[BEEF-vdW on rev-vdW-DF2 geometries] bare Ir(111) surface, ordered monolayer of the phosphonic acid C8H19O3P (R-PO(OH)2 → RPO3H* + ½ H2, R = octyl), 3.93 molecules/nm², 1 per cell (remark: this kind of calculation missed its lab check; such changes were mostly too negative): Φ_coated − Φ_uncoated = -1.92 eV
[ωB97M-V/SMD//B3LYP-D4 with no outer waters] [MoO(O2)3]2- in aqueous media, roughly pentagonal bipyramidal, singlet, ligand bound by 6 O; ligand, in any protonation state: peroxide: q_IAO(Mo) = 1.81 e, average IAO charge per O2 ligand = -1.04 e, intrinsic atomic orbital (IAO) partial charge of the oxo ligand = -0.68 e